Simulation summary

the (11-20) Sc4GaAlN2 surface (P-6m2) (slab thickness = 8.0 Å) was studied in PBEsol, where its DOS near EF (about ±0.2 eV) equals 0.658 states/eV per atom.

Within HSE06, the (11-20) HfTaGaC surface (P-3m1) (slab thickness = 7.9 Å) is found to have a DOS near EF (about ±0.2 eV) of 0.366 states/eV per atom.

PdAu2In (I-4m2) was studied in OFR2, where its DOS near EF (about ±0.2 eV) equals 0.394 states/eV per atom and its mean Fermi velocity ⟨vF⟩ equals 8.741 10⁵ m/s.

Within HSE06, ordered Zr0.5Ti0.5As (R3m) is found to have a DOS near EF (about ±0.2 eV) of 0.174 states/eV per atom and a mean Fermi velocity ⟨vF⟩ of 2.939 10⁵ m/s.

the (110) MgSc5Pt4 surface (P4/mmm) (slab thickness = 9.4 Å) was studied in mBEEF (remark: doubtful), where its DOS near EF (about ±0.2 eV) equals 0.646 states/eV per atom.

ordered ScTe0.5Se0.5 (P-6m2) was studied in WC, where its DOS near EF (about ±0.2 eV) equals 0.708 states/eV per atom and its mean Fermi velocity ⟨vF⟩ equals 2.889 10⁵ m/s.

the (10-10) La2Pd6Zn surface (P-3m1) (slab thickness = 9.9 Å) was studied in BEEF-vdW, where its DOS near EF (about ±0.2 eV) equals 0.364 states/eV per atom.

Within TASK, the (10-10) surface of Sc4Au3Ge (R-3m) (6.8 Å film) is found to have a DOS near EF (about ±0.2 eV) of 0.563 states/eV per atom.